Simulation summary

Within DLPNO-CCSD(T)/CBS//B3LYP-D4 plus ωB97M-V/SMD solvation, Si-H bond cleavage in SiH(CH3)2-H, a cluster model of H-rich SiC or SiCO, by aqueous OH⁻ (associative pathway, 3 additional explicit waters, etchant concentration 1 mol/L) (remark: this method missed its lab check; in ωB97M-V/SMD it lies below a neighboring minimum, so is no barrier from that side) is found to have a Gibbs energy of the third transition state relative to the separated reactants (H transfer, 25 °C) of 43.0 kJ/mol. Within LC-ωPBE-D3(BJ)/SMD//B3LYP-D4, the aqueous cleavage of the Hf-O bond of Hf(OH)F2-OHf(OH)3 (a cluster model of HfO2) by H3PO4 (3 further explicit waters, etchant at 1 mol/L, a path on which the metal first binds the new group) (remark: this method missed its lab check; no saddle was found, so a constrained structure stands in for it; in ωB97M-V/SMD it lies below a neighboring minimum, so is no barrier from that side; includes the metal's uptake of water; the metal may hold too few waters; forms with a further bridge, which can be much lower, were left out) is found to have a Gibbs energy of the third transition state relative to the separated reactants (Hf-O breaks, 25 °C) of -115.8 kJ/mol. the Si-O bond-breaking step in wet etching of SiO2 (modeled by the Si(OSiH3)(OH)2-OSiH3 cluster) by liquid water (4 additional explicit water molecules, pure water, associative mechanism) was studied in ωB97M-V/C-PCM//B3LYP-D4 (remark: this method missed its lab check; in ωB97M-V/SMD it lies below a neighboring minimum, so is no barrier from that side), where its Gibbs energy of the third transition state relative to the separated reactants (H transfer, 25 °C) equals 80.2 kJ/mol. acid hydrolysis of the Si–O bond in the SiO2 cluster model SiF3-OSi(OH)3 by aqueous H3O⁺ (associative pathway, 2 additional explicit waters, etchant concentration 1 mol/L) was studied in ωB97M-V/C-PCM//B3LYP-D4 (remark: this method missed its lab check; in ωB97M-V/SMD it lies below a neighboring minimum, so is no barrier from that side; probably too high, as the hydronium must stay beside the bond), where its Gibbs energy of the third transition state relative to the separated reactants (H transfer, 25 °C) equals 60.7 kJ/mol and its Gibbs energy of the fourth transition state relative to the separated reactants (H transfer, 25 °C) equals 63.7 kJ/mol. Within r2SCAN-D4/SMD//B3LYP-D4, HF2⁻-induced Si–N bond scission at the SiF2-NH unit of the silicon nitride model ring SiF2NH(SiH2NH)3 in water (associative pathway, 3 additional explicit waters, etchant concentration 1 mol/L) (remark: this method missed its lab check) is found to have a Gibbs energy of the third transition state relative to the separated reactants (Si-O forms, 25 °C) of 19.6 kJ/mol, a Gibbs energy of the fourth intermediate relative to the separated reactants (adduct, 25 °C) of 1.3 kJ/mol, a Gibbs energy of the fourth transition state relative to the separated reactants (Si-N breaks and H transfer, 25 °C) of 11.7 kJ/mol and a Gibbs energy of the product complex relative to the separated reactants (25 °C) of -69.7 kJ/mol. Within ωB97M-V/SMD//B3LYP-D4, the aqueous cleavage of the Hf-O bond of HfF3-OSi(OH)3 (a cluster model of a silicate of Hf) by F⁻ (3 further explicit waters, etchant at 1 mol/L, a path on which the metal first binds the new group) (remark: this method missed its lab check; includes the metal's uptake of water; the metal may hold too few waters; forms with a further bridge, which can be much lower, were left out) is found to have a Gibbs energy of the third transition state relative to the separated reactants (Hf-O breaks, 25 °C) of -70.8 kJ/mol. the aqueous cleavage of the Si-N bond of Si(NH2)3-NHBH2 (a cluster model of SiBN) by water (helped by H3PO4) (3 further explicit waters, etchant at 1 mol/L, associative path) was studied in LC-ωPBE-D3(BJ)/SMD//B3LYP-D4 (remark: this method missed its lab check; in ωB97M-V/SMD it lies below a neighboring minimum, so is no barrier from that side), where its Gibbs energy of the third transition state relative to the separated reactants (H transfer, 25 °C) equals -66.1 kJ/mol. Within ωB97M-V/SMD//B3LYP-D4, the aqueous cleavage of the Si-N bond of Si(NHSiH3)2F-NHSiH3 (a cluster model of silicon nitride) by water (helped by acetic acid) (3 further explicit waters, etchant at 1 mol/L, associative path) (remark: this method missed its lab check; in ωB97M-V/SMD it lies below a neighboring minimum, so is no barrier from that side) is found to have a Gibbs energy of the third transition state relative to the separated reactants (H transfer, 25 °C) of 23.0 kJ/mol.